Computed values

| Compound | Symmetry | Case | experiment | Method | Remark | Result |
|---|---|---|---|---|---|---|
| In2Te | No. 63 | (010) slab, 19.4 Å thin film | - | MS0 | - | calculated band gap 0.00 eV |
| Ba3FeO4 | No. 167 | neutral interstitial Ar atom (Ar_i), 32-atom simulation cell | - | PBEsol+U | - | total magnetic moment per cell 16 μB; maximum site-projected spin moment 3.571 μB |
| Pt2Ag7 | No. 189 | - | - | LDA | doubtful: it includes the strain energy of another functional's geometry | ΔE_f 0.08 eV per atom |
| Sc4InGeC2 | No. 187 | neutral Sc antisite on the Ge site (Sc_Ge), relative to the pure elements, supercell of 32 atoms | - | r2SCAN+SOC | doubtful: it includes the strain energy of another functional's geometry | ΔE_f 1.77 eV |
| Mn2CoIn | No. 216 | Cd substituting for In (Cd_In), 1 in every 8 substituted | - | PBEsol | doubtful | mean density of states in a window of roughly ±0.4 eV centred on E_F 0.705 states/eV per atom; spin polarization near E_F 20.34 %; total magnetic moment per cell 14.92 μB; maximum site-projected spin moment 3.176 μB |
| MgCd3TeSe3 | No. 160 | - | - | SCAN | - | electron effective mass m* 0.13 m_0 |
| Rb2MnHgCl6 | No. 148 | (11-20) slab, 10.9 Å thin film | - | r2SCAN+rVV10 | not the ground state | calculated band gap 2.18 eV |
| MgAs2O6 | No. 162 | (11-20) slab, 4.8 Å thin film | - | LDA | - | conduction band minimum below the vacuum level 5.83 eV |
| CrCo4 | No. 87 | - | - | PBEsol | doubtful | a-axis lattice constant 5.475 Å; c lattice constant 3.438 Å; density 9.273 g/cm3; average nearest-neighbour interatomic distance 2.437 Å; minimum interatomic distance 2.436 Å |
| Ge4S2SeTe | R3m | (11-20) surface, 5.9 Å film | - | PBEsol | - | surface energy γ 0.41 J/m2 |
| ZrCoSi | No. 62 | (010) slab, 5.7 Å thin film | - | PBEsol | - | mean density of states in a window of roughly ±0.2 eV centred on E_F 0.778 states/eV per atom |
| stibnite Sb2S3 | Pnma | - | band gap = 1.72 eV (orthorhombic, 298 K, direct) | HSE06 | - | calculated width of the largest electronic gap close to E_F 1.837 eV; calculated energy of the lowest unoccupied state relative to the highest occupied state 1.837 eV |